Simulation summary

Calculations on the etch step (*O)3SiF + HF(g) → (*O)2SiF2 + *OH (HF breaking the Si-O back bond, with a neighbouring group of the surface as the proton's relay) on α-cristobalite SiO2(101) at 4.9 NH2/nm² (1.63 nm² supercell) with r2SCAN+rVV10 (remark: the surface is metastable, as it has a lower form) yield a ΔE_ZPE, adsorbed reactant to TS of -0.05 eV, a ZPE(TS) − ZPE(separated reactants) of 0.03 eV, a ΔZPE_ads (before reaction) of 0.08 eV and a zero-point energy correction to the reaction energy relative to the separated reactants of 0.07 eV.